formula & space group & functional & result \\
\hline
Rh$_5$AgGa$_4$ & P4/mmm & r2SCAN & plasma frequency 4.28 eV; rms Fermi velocity 5.75 ×10⁵ m/s; resistivity times mean free path 18.1 ×10⁻¹⁶ Ω m²; lowest plasma frequency 3.20 eV; highest plasma frequency 4.72 eV; resistivity times mean free path along best axis 14.9 ×10⁻¹⁶ Ω m² \\
Yb$_7$Al$_5$Ge$_8$ & C2/m & r2SCAN & plasma frequency 1.37 eV; rms Fermi velocity 1.75 ×10⁵ m/s; resistivity times mean free path 52.2 ×10⁻¹⁶ Ω m²; lowest plasma frequency 0.96 eV; highest plasma frequency 1.89 eV; resistivity times mean free path along best axis 28.9 ×10⁻¹⁶ Ω m² \\
RuRh$_2$In$_4$ & I4/mmm & r2SCAN & plasma frequency 4.15 eV; rms Fermi velocity 5.37 ×10⁵ m/s; resistivity times mean free path 16.9 ×10⁻¹⁶ Ω m²; lowest plasma frequency 3.57 eV; highest plasma frequency 5.12 eV; resistivity times mean free path along best axis 11.0 ×10⁻¹⁶ Ω m² \\
TiCoNiGa & F-43m & r2SCAN & plasma frequency 3.08 eV; rms Fermi velocity 4.81 ×10⁵ m/s; resistivity times mean free path 25.6 ×10⁻¹⁶ Ω m²; spin polarisation of current 100 % \\
Sc2TaNbC4 & P2/m & r2SCAN & plasma frequency 3.33 eV; rms Fermi velocity 6.25 ×10⁵ m/s; resistivity times mean free path 28.7 ×10⁻¹⁶ Ω m²; lowest plasma frequency 3.20 eV; highest plasma frequency 3.46 eV; resistivity times mean free path along best axis 25.4 ×10⁻¹⁶ Ω m² \\
BaSr2Au4 & Immm & r2SCAN & plasma frequency 3.61 eV; rms Fermi velocity 5.87 ×10⁵ m/s; resistivity times mean free path 24.3 ×10⁻¹⁶ Ω m²; lowest plasma frequency 3.21 eV; highest plasma frequency 4.04 eV; resistivity times mean free path along best axis 19.5 ×10⁻¹⁶ Ω m² \\
V3O5F & P21 & r2SCAN+U & plasma frequency 0.21 eV; rms Fermi velocity 0.86 ×10⁵ m/s; lowest plasma frequency 0.05 eV; highest plasma frequency 0.29 eV; resistivity times mean free path along best axis 580 ×10⁻¹⁶ Ω m²; spin polarisation of current 100 % \\
V5GaAl2 & I4/mmm & r2SCAN & plasma frequency 3.22 eV; rms Fermi velocity 2.53 ×10⁵ m/s; resistivity times mean free path 13.2 ×10⁻¹⁶ Ω m²; lowest plasma frequency 3.14 eV; highest plasma frequency 3.26 eV; resistivity times mean free path along best axis 12.5 ×10⁻¹⁶ Ω m² \\
Rb3NaCa2F9 & P-3m1 & r2SCAN & plasma frequency 0.78 eV; rms Fermi velocity 0.66 ×10⁵ m/s; resistivity times mean free path 56.9 ×10⁻¹⁶ Ω m²; lowest plasma frequency 0.49 eV; highest plasma frequency 0.89 eV; resistivity times mean free path along best axis 44.9 ×10⁻¹⁶ Ω m² \\
Mg$_3$Zn$_2$Al & Fd-3m & r2SCAN & plasma frequency 4.76 eV; rms Fermi velocity 6.83 ×10⁵ m/s; resistivity times mean free path 15.9 ×10⁻¹⁶ Ω m² \\
AgZn$_2$Ga$_8$ & C2/m & r2SCAN & plasma frequency 5.94 eV; rms Fermi velocity 9.44 ×10⁵ m/s; resistivity times mean free path 14.1 ×10⁻¹⁶ Ω m²; lowest plasma frequency 4.92 eV; highest plasma frequency 7.18 eV; resistivity times mean free path along best axis 9.89 ×10⁻¹⁶ Ω m² \\
LaMg$_4$Zn$_8$ & I4/mmm & r2SCAN & plasma frequency 5.00 eV; rms Fermi velocity 8.50 ×10⁵ m/s; resistivity times mean free path 18.1 ×10⁻¹⁶ Ω m²; lowest plasma frequency 4.27 eV; highest plasma frequency 6.20 eV; resistivity times mean free path along best axis 12.3 ×10⁻¹⁶ Ω m² \\
Y$_6$PtTe$_3$S$_2$ & C2/m & r2SCAN+rVV10 & plasma frequency 1.90 eV; rms Fermi velocity 3.31 ×10⁵ m/s; resistivity times mean free path 47.2 ×10⁻¹⁶ Ω m²; lowest plasma frequency 1.76 eV; highest plasma frequency 2.13 eV; resistivity times mean free path along best axis 37.5 ×10⁻¹⁶ Ω m² \\
Sc$_5$Pt$_4$Au & P4/mmm & r2SCAN & plasma frequency 6.13 eV; rms Fermi velocity 6.79 ×10⁵ m/s; resistivity times mean free path 9.27 ×10⁻¹⁶ Ω m²; lowest plasma frequency 4.76 eV; highest plasma frequency 6.71 eV; resistivity times mean free path along best axis 8.05 ×10⁻¹⁶ Ω m² \\
TiBe$_3$ & R-3m & r2SCAN & plasma frequency 3.53 eV; rms Fermi velocity 3.84 ×10⁵ m/s; resistivity times mean free path 16.6 ×10⁻¹⁶ Ω m²; lowest plasma frequency 3.44 eV; highest plasma frequency 3.58 eV; resistivity times mean free path along best axis 16.0 ×10⁻¹⁶ Ω m² \\
Y$_3$VPt$_{12}$ & P4/mmm & r2SCAN & plasma frequency 3.55 eV; rms Fermi velocity 3.39 ×10⁵ m/s; resistivity times mean free path 15.4 ×10⁻¹⁶ Ω m²; lowest plasma frequency 2.61 eV; highest plasma frequency 3.93 eV; resistivity times mean free path along best axis 12.4 ×10⁻¹⁶ Ω m² \\
Sc$_4$IrPd$_2$ & R-3m & r2SCAN & plasma frequency 3.45 eV; rms Fermi velocity 4.94 ×10⁵ m/s; resistivity times mean free path 20.9 ×10⁻¹⁶ Ω m²; lowest plasma frequency 3.24 eV; highest plasma frequency 3.56 eV; resistivity times mean free path along best axis 19.7 ×10⁻¹⁶ Ω m² \\
Pd$_6$Cu$_2$Ag & P-6m2 & r2SCAN & plasma frequency 6.20 eV; rms Fermi velocity 4.58 ×10⁵ m/s; resistivity times mean free path 7.29 ×10⁻¹⁶ Ω m²; lowest plasma frequency 4.59 eV; highest plasma frequency 6.86 eV; resistivity times mean free path along best axis 5.77 ×10⁻¹⁶ Ω m² \\
MgPd$_5$Si$_2$ & Immm & r2SCAN & plasma frequency 4.19 eV; rms Fermi velocity 5.87 ×10⁵ m/s; resistivity times mean free path 18.5 ×10⁻¹⁶ Ω m²; lowest plasma frequency 3.51 eV; highest plasma frequency 5.29 eV; resistivity times mean free path along best axis 13.6 ×10⁻¹⁶ Ω m² \\
Cu$_2$Ag$_2$AuZn$_2$ & C2/m & r2SCAN & plasma frequency 8.01 eV; rms Fermi velocity 12.3 ×10⁵ m/s; resistivity times mean free path 9.73 ×10⁻¹⁶ Ω m²; lowest plasma frequency 7.29 eV; highest plasma frequency 8.82 eV; resistivity times mean free path along best axis 8.16 ×10⁻¹⁶ Ω m² \\
GaHf$_4$S$_8$ & F-43m & r2SCAN & plasma frequency 2.89 eV; rms Fermi velocity 4.11 ×10⁵ m/s; resistivity times mean free path 25.8 ×10⁻¹⁶ Ω m² \\
Pt$_2$AuAl$_2$ & P4/mbm & r2SCAN & plasma frequency 5.49 eV; rms Fermi velocity 9.65 ×10⁵ m/s; resistivity times mean free path 17.5 ×10⁻¹⁶ Ω m²; lowest plasma frequency 4.82 eV; highest plasma frequency 5.79 eV; resistivity times mean free path along best axis 16.4 ×10⁻¹⁶ Ω m² \\
La$_6$CoSn$_2$ & Fm-3m & r2SCAN & plasma frequency 2.56 eV; rms Fermi velocity 3.75 ×10⁵ m/s; resistivity times mean free path 30.2 ×10⁻¹⁶ Ω m² \\
La$_7$SnCl$_{12}$ & R-3 & r2SCAN+rVV10 & plasma frequency 1.19 eV; rms Fermi velocity 4.23 ×10⁵ m/s; resistivity times mean free path 147 ×10⁻¹⁶ Ω m²; lowest plasma frequency 0.10 eV; highest plasma frequency 2.06 eV; resistivity times mean free path along best axis 49.1 ×10⁻¹⁶ Ω m² \\
Sr$_2$IrPd$_3$Ga$_4$ & P-4m2 & r2SCAN & plasma frequency 4.05 eV; rms Fermi velocity 5.50 ×10⁵ m/s; resistivity times mean free path 17.6 ×10⁻¹⁶ Ω m²; lowest plasma frequency 3.35 eV; highest plasma frequency 4.36 eV; resistivity times mean free path along best axis 14.7 ×10⁻¹⁶ Ω m² \\
Zn$_4$Ga & R-3m & r2SCAN & plasma frequency 10.40 eV; rms Fermi velocity 15.0 ×10⁵ m/s; resistivity times mean free path 7.11 ×10⁻¹⁶ Ω m²; lowest plasma frequency 8.80 eV; highest plasma frequency 11.12 eV; resistivity times mean free path along best axis 6.44 ×10⁻¹⁶ Ω m² \\
Hf$_2$AlN & R-3m & r2SCAN & plasma frequency 4.46 eV; rms Fermi velocity 6.08 ×10⁵ m/s; resistivity times mean free path 15.7 ×10⁻¹⁶ Ω m²; lowest plasma frequency 4.45 eV; highest plasma frequency 4.47 eV; resistivity times mean free path along best axis 15.1 ×10⁻¹⁶ Ω m² \\
Y$_3$Pt$_2$Zn$_3$ & P-62m & r2SCAN & plasma frequency 3.73 eV; rms Fermi velocity 4.32 ×10⁵ m/s; resistivity times mean free path 17.4 ×10⁻¹⁶ Ω m²; lowest plasma frequency 3.06 eV; highest plasma frequency 4.80 eV; resistivity times mean free path along best axis 10.0 ×10⁻¹⁶ Ω m² \\
Sc$_2$MgGa & Fm-3m & r2SCAN & plasma frequency 3.01 eV; rms Fermi velocity 3.24 ×10⁵ m/s; resistivity times mean free path 18.5 ×10⁻¹⁶ Ω m² \\
RhAg$_2$Au$_8$ & C2/m & r2SCAN & plasma frequency 5.17 eV; rms Fermi velocity 7.21 ×10⁵ m/s; resistivity times mean free path 14.2 ×10⁻¹⁶ Ω m²; lowest plasma frequency 4.65 eV; highest plasma frequency 5.52 eV; resistivity times mean free path along best axis 12.5 ×10⁻¹⁶ Ω m² \\
La$_4$NiGa & P2$_1$/m & r2SCAN & plasma frequency 1.61 eV; rms Fermi velocity 2.13 ×10⁵ m/s; resistivity times mean free path 44.3 ×10⁻¹⁶ Ω m²; lowest plasma frequency 1.43 eV; highest plasma frequency 1.86 eV; resistivity times mean free path along best axis 37.0 ×10⁻¹⁶ Ω m² \\
LaNiPtSn$_2$ & P2$_1$/m & r2SCAN & plasma frequency 4.05 eV; rms Fermi velocity 4.93 ×10⁵ m/s; resistivity times mean free path 15.5 ×10⁻¹⁶ Ω m²; lowest plasma frequency 2.96 eV; highest plasma frequency 4.50 eV; resistivity times mean free path along best axis 12.4 ×10⁻¹⁶ Ω m² \\